DFT results

When Na2PdH3 in #71 is calculated with DFT-r2SCAN, the α²F-weighted log-average phonon energy from r2SCAN is 53.3 meV, the defect-free London length λ_L with the r2SCAN functional is 55 nm, the coherence length ξ of the defect-free superconductor calculated with the r2SCAN functional is 321 nm, the superconducting gap variation over the Fermi surface (r2SCAN) is 57 % and the r2SCAN-calculated λ × mean-squared phonon energy is 3187 meV².

When RhBe5 in F-43m is calculated with DFT-r2SCAN, the α²F-weighted log-average phonon energy from r2SCAN is 39.6 meV, the London penetration depth λ_L in the clean limit is 40 nm, the coherence length ξ of the defect-free superconductor calculated with the r2SCAN functional is 381 nm, the superconducting gap variation over the Fermi surface (r2SCAN) is 36 % and the r2SCAN-calculated λ × mean-squared phonon energy is 1170 meV².

When Lu3Th in #221 is calculated with DFT-r2SCAN, the α²F-weighted log-average phonon energy from r2SCAN is 7.8 meV, the defect-free London length λ_L with the r2SCAN functional is 76 nm, the coherence length ξ of the defect-free superconductor calculated with the r2SCAN functional is 190 nm, the superconducting gap variation over the Fermi surface (r2SCAN) is 56 % and the r2SCAN-calculated λ × mean-squared phonon energy is 45 meV².

We ran DFT-r2SCAN on LaAg2Si2 in #139 and found that its α²F-weighted log-average phonon energy from r2SCAN is 17.8 meV and its r2SCAN-calculated λ × mean-squared phonon energy is 133 meV².